Computed values

Si at the Σ5 (310)[001] symmetric tilt grain boundary in fcc Cu, substituting for Cu, 1.24 solute atoms per nm² by r2SCAN + Landauer transport (remark: this method missed its lab check on pure metals' clean boundaries; may not be converged) => change in specific resistance relative to the clean grain boundary 0.038 fΩ m², specific resistance 0.190 fΩ m², mean electron reflectivity 17.9 %, areal Landauer conductance 0.9403 ×10¹⁵ S/m²
N in an interstitial site of the Σ3 (111)[1-10] symmetric tilt boundary of CsCl-type RuAl, solute concentration per unit boundary area: 1.62 nm⁻² by LAK + Landauer transport (remark: the same calculation in r2SCAN missed its lab check on pure metals' clean boundaries; the solute hardly binds there; the solute's site lies off the boundary plane; may not be converged) => change in specific resistance relative to the clean grain boundary -0.15 fΩ m², specific resistance 1.37 fΩ m², mean electron reflectivity 65.6 %, areal Landauer conductance 0.4772 ×10¹⁵ S/m²
B at the Σ9 (221)[1-10] symmetric tilt grain boundary in fcc Ir, interstitial solute, 2.25×10¹⁴ atoms/cm² by r2SCAN + Landauer transport (remark: this method missed its lab check on pure metals' clean boundaries; may not be converged) => change in specific resistance relative to the clean grain boundary 0.036 fΩ m², specific resistance 0.670 fΩ m², mean electron reflectivity 56.8 %, areal Landauer conductance 0.8474 ×10¹⁵ S/m²
Ru at the Σ9 (114)[1-10] symmetric tilt grain boundary in bcc Mo, solute in place of Mo, solute density per area 1.19 nm⁻² by PBEsol + Landauer transport (remark: the same calculation in r2SCAN missed its lab check on pure metals' clean boundaries; may not be converged) => change in specific resistance relative to the clean grain boundary 0.029 fΩ m², specific resistance 0.869 fΩ m², mean electron reflectivity 52.5 %, areal Landauer conductance 0.6038 ×10¹⁵ S/m²
interstitial C at the Σ27 35.4° asymmetric GB (1 -4 1)/(-11 -4 5) in fcc Rh, ML-potential energy ranking 3 of 129 (1 = lowest energy), solute loading 1.09 atoms per nm² by LAK + Landauer transport (remark: the same calculation in r2SCAN missed its lab check on pure metals' clean boundaries) => change in specific resistance relative to the clean grain boundary 0.022 fΩ m², specific resistance 0.454 fΩ m², mean electron reflectivity seen from the (1 -4 1) grain 52.2 %, mean electron reflectivity seen from the (-11 -4 5) grain 51.7 %, areal Landauer conductance 1.144 ×10¹⁵ S/m²
interstitial carbon impurity at the (110) twin plane of NiSi (MnP prototype), solute concentration per unit boundary area: 2.94 nm⁻² by LAK + Landauer transport (remark: the same calculation in r2SCAN missed its lab check on pure metals' clean boundaries) => change in specific resistance relative to the clean grain boundary 1.24 fΩ m², specific resistance 2.42 fΩ m², mean electron reflectivity 59.2 %, areal Landauer conductance 0.2444 ×10¹⁵ S/m²
interstitial O solute at the Σ5 symmetric tilt grain boundary with boundary plane (310) and tilt axis [001] in L1_2-structured Al3Sc, solute concentration per unit boundary area: 1.89 nm⁻² by r2SCAN + Landauer transport (remark: this method missed its lab check on pure metals' clean boundaries; may not be converged) => change in specific resistance relative to the clean grain boundary 0.22 fΩ m², specific resistance 2.01 fΩ m², mean electron reflectivity 53.8 %, areal Landauer conductance 0.2672 ×10¹⁵ S/m²
interstitial O at the (9 -5 -4 -3)/(-3 8 -5 -7) asymmetric grain boundary (77°) of hcp Ru, ML-potential energy ranking 73 of 116 (1 = lowest energy), solute loading 1.09 atoms per nm² by r2SCAN + Landauer transport (remark: this method missed its lab check on pure metals' clean boundaries) => change in specific resistance relative to the clean grain boundary 0.065 fΩ m², specific resistance 0.769 fΩ m², mean electron reflectivity seen from the (9 -5 -4 -3) grain 53.3 %, mean electron reflectivity seen from the (-3 8 -5 -7) grain 56.8 %, areal Landauer conductance 0.7159 ×10¹⁵ S/m²
P at the Σ7 (321)[-111] symmetric tilt grain boundary in bcc W, interstitial, 1.06 solute atoms per nm² by r2SCAN + Landauer transport (remark: this method missed its lab check on pure metals' clean boundaries; may not be converged) => change in specific resistance relative to the clean grain boundary 0.12 fΩ m², specific resistance 1.29 fΩ m², mean electron reflectivity 51.7 %, areal Landauer conductance 0.4014 ×10¹⁵ S/m²
O at the asymmetric 31° grain boundary (-5 -3 4)/(-3 2 1) in θ-CuAl2, lowest-energy decoration found, 3.63 solute atoms per nm² by LAK + Landauer transport (remark: the same calculation in r2SCAN missed its lab check on pure metals' clean boundaries; the solute changed the boundary's structure) => change in specific resistance relative to the clean grain boundary 0.413 fΩ m², specific resistance 1.45 fΩ m², mean electron reflectivity seen from the (-5 -3 4) grain 58.0 %, mean electron reflectivity seen from the (-3 2 1) grain 56.7 %, areal Landauer conductance 0.3963 ×10¹⁵ S/m²
H in an interstitial site of the Σ3 (112)[1-10] symmetric tilt boundary of CsCl-type NiAl, solute concentration per unit boundary area: 1.24 nm⁻² by LAK + Landauer transport (remark: the same calculation in r2SCAN missed its lab check on pure metals' clean boundaries) => change in specific resistance relative to the clean grain boundary 0.009 fΩ m², specific resistance 0.314 fΩ m², mean electron reflectivity 24.7 %, areal Landauer conductance 0.7874 ×10¹⁵ S/m²
interstitial B at the Σ5 (310)[001] symmetric tilt grain boundary in fluorite CoSi2, 1.12 solute atoms per nm² by r2SCAN + Landauer transport (remark: this method missed its lab check on pure metals' clean boundaries; a lower structure may exist; may not be converged) => change in specific resistance relative to the clean grain boundary 0.44 fΩ m², specific resistance 2.79 fΩ m², mean electron reflectivity 68.9 %, areal Landauer conductance 0.2470 ×10¹⁵ S/m²